DFT results

Q: What does PBEsol give for perovskite SrHfO3 with 2 Er substituting for Hf and 1 O vacancy per 8 formula units (min-energy config. found, stress = 0, SG Pm) (remark: not checked against measurements)?
A: The softest optical mode frequency at Γ (39 atoms per cell, LO-TO splitting not included) is 36 1/cm and the highest long-wavelength optical phonon frequency (39-atom cell, no longitudinal-transverse splitting) is 792 1/cm.

Task: estimate the PBEsol result for rock-salt MgO with 2 Ge for Mg and 2 Mg vacancies in 16 formula units (lowest arrangement found, stress-free, space group P4mm) (remark: not checked against measurements).
Answer: softest optical mode frequency at Γ (30 atoms per cell, LO-TO splitting not included) 128 1/cm and highest long-wavelength optical phonon frequency (30-atom cell, no longitudinal-transverse splitting) 645 1/cm

Task: estimate the PBEsol result for perovskite SrHfO3 with 1 In for Hf and 1 interstitial H in 8 formula units (lowest arrangement found, stress-free, space group P1) (remark: not checked against measurements).
Answer: softest optical mode frequency at Γ (41 atoms per cell, LO-TO splitting not included) 67 1/cm and highest long-wavelength optical phonon frequency (41-atom cell, no longitudinal-transverse splitting) 3169 1/cm

Q: What does PBEsol give for a periodic (001) heterostructure of alternating SrTiO3 and SrHfO3 perovskite layers (2 and 2 cation planes in turn, stress-free, space group Pmc21) (remark: not checked against measurements)?
A: The softest optical mode frequency at Γ (80 atoms per cell, LO-TO splitting not included) is 64 1/cm and the highest long-wavelength optical phonon frequency (80-atom cell, no longitudinal-transverse splitting) is 829 1/cm.

Q: What does PBEsol give for rutile TiO2 with 4 Mg for Ti and 8 Sb for Ti in 12 formula units (lowest arrangement found, stress-free, space group P42/mnm) (remark: not checked against measurements)?
A: The softest optical mode frequency at Γ (36 atoms per cell, LO-TO splitting not included) is 97 1/cm and the highest long-wavelength optical phonon frequency (36-atom cell, no longitudinal-transverse splitting) is 760 1/cm.

Q: What does PBEsol give for rock-salt MgO with 1 Zr for Mg and 1 Mg vacancy in 16 formula units (lowest arrangement found, stress-free, space group I4/mmm) (remark: not checked against measurements)?
A: The softest optical mode frequency at Γ (31 atoms per cell, LO-TO splitting not included) is 176 1/cm and the highest long-wavelength optical phonon frequency (31-atom cell, no longitudinal-transverse splitting) is 681 1/cm.

Task: estimate the PBEsol result for anatase-phase TiO2 with 1 La substituted for Ti and 1 Li inserted interstitially in a cell of 16 formula units (lowest-energy config. found, stress σ = 0, s.g. P1) (remark: not checked against measurements).
Answer: softest optical mode frequency at Γ (49 atoms per cell, LO-TO splitting not included) 59 1/cm and highest long-wavelength optical phonon frequency (49-atom cell, no longitudinal-transverse splitting) 900 1/cm

Task: estimate the PBEsol result for Na/Ta co-doped BaTiO3 perovskite (2 Na replacing Ba and 2 Ta replacing Ti per 8 f.u.) (single SQS, zero stress, space group Cm) (remark: not checked against measurements).
Answer: softest optical mode frequency at Γ (40 atoms per cell, LO-TO splitting not included) 84 1/cm and highest long-wavelength optical phonon frequency (40-atom cell, no longitudinal-transverse splitting) 865 1/cm

Q: What does PBEsol give for perovskite-type KTaO3 in which sodium replaces 1 of the potassium atoms in 8 formula units (stress-free, space group Pm-3m) (remark: not checked against measurements)?
A: The softest optical mode frequency at Γ (40 atoms per cell, LO-TO splitting not included) is 52 1/cm and the highest long-wavelength optical phonon frequency (40-atom cell, no longitudinal-transverse splitting) is 927 1/cm.